monoclinic MnNi8Pt2 in No. 12 | SevenNet-0 (machine-learned potential) | Hill shear modulus 63.91 GPa | Hill-averaged Young's modulus 175.7 GPa | Voigt-Reuss-Hill Poisson ratio ν_VRH 0.375 | longitudinal wave speed c_L in a polycrystal 5.231 km s⁻¹ | polycrystalline transverse sound velocity 2.342 km s⁻¹ | Debye temperature Θ_D from the average sound velocity 345.0 K
NpB6 in P4/mmm | DFT (PBEsol) | Hill shear modulus 101.3 GPa | Hill-averaged Young's modulus 256.3 GPa | C11 509.6 GPa | C12 22.49 GPa | C13 16.86 GPa | C33 505.6 GPa